DFT-HSE06 gives substitutional magnesium on the germanium site (Mg_Ge) in hexagonal GeO2 (remark: the host may rearrange around Mg_Ge(+1); another spin is within 0.1 eV) a total magnetic moment in charge state +1 of 3 μ_B.